1. BaSrCuO3 (Imm2), (010) surface, 6.0 Å film: DFT (PBEsol) density of states within about 0.2 eV of the Fermi energy 0.363 states/eV per atom
2. L12 AuCu$_{3}$(111) surface, 8.8 Å film: r2SCAN meta-GGA (remark: doubtful) density of states within about 0.2 eV of the Fermi energy 0.193 states/eV per atom
3. SnNi(001) surface (Pnma), 8.7 Å film: DFT (PBEsol) density of states within about 0.2 eV of the Fermi energy 0.597 states/eV per atom
4. NbTiSi$_{4}$(010) surface (Amm2), 5.3 Å film: DFT (PBEsol) density of states within about 0.2 eV of the Fermi energy 0.684 states/eV per atom
5. WNb(010) surface (Cmmm), 9.0 Å film: DFT (PBEsol) density of states within about 0.2 eV of the Fermi energy 0.857 states/eV per atom
6. 6R-TaS$_{2}$ (R3m), two-dimensional structure, 2 layers: optB88-vdW density of states within about 0.2 eV of the Fermi energy 0.612 states/eV per atom
7. MnP-type SnPd(100) surface, 6.1 Å film: r2SCAN meta-GGA (remark: doubtful) density of states within about 0.2 eV of the Fermi energy 0.550 states/eV per atom
8. Sn$_{2}$AgCo(010) surface (Pmn2$_{1}$), 13.8 Å film: r2SCAN meta-GGA density of states within about 0.2 eV of the Fermi energy 0.622 states/eV per atom
9. Pb$_{4}$HgPt(100) surface (I422), 7.6 Å film: DFT (PBE) density of states within about 0.2 eV of the Fermi energy 0.514 states/eV per atom
10. ZnMg(100) surface (Pmmn), 6.2 Å film: DFT (PBEsol) (remark: doubtful) density of states within about 0.2 eV of the Fermi energy 0.349 states/eV per atom
11. RuHfSr$_{2}$O$_{6}$(100) surface (I4/m), 11.2 Å film: PW91 density of states within about 0.2 eV of the Fermi energy 0.209 states/eV per atom, near-E$_{F}$ spin polarization -99.26 %, largest atomic spin magnetic moment 1.340 μ_B
12. VTa(100) surface (Cmmm), 9.6 Å film: SCAN density of states within about 0.2 eV of the Fermi energy 1.027 states/eV per atom
13. Cd$_{2}$SSe(100) surface (P4/nmm), 6.0 Å film: DFT-LDA density of states within about 0.2 eV of the Fermi energy 0.392 states/eV per atom
14. MoW$_{3}$ (Cmmm): DFT (PBEsol) density of states within about 0.2 eV of the Fermi energy 0.496 states/eV per atom
15. FePt2Ni (P4/mmm), (110) surface, 5.8 Å film: DFT (PBE) density of states within about 0.2 eV of the Fermi energy 1.362 states/eV per atom, near-E$_{F}$ spin polarization -49.54 %, largest atomic spin magnetic moment 3.191 μ_B
16. AlCo$_{2}$Nb (P4/mmm): DFT (PBE) density of states within about 0.2 eV of the Fermi energy 0.751 states/eV per atom, average band velocity magnitude at E$_{F}$ 3.754 10⁵ m/s, isotropic shear modulus μ (Hill approximation) 91.72 GPa, Young's modulus (Voigt–Reuss–Hill average) 237.6 GPa, elastic stiffness coefficient c$_{11}$ 303.0 GPa, elastic stiffness coefficient c$_{12}$ 132.6 GPa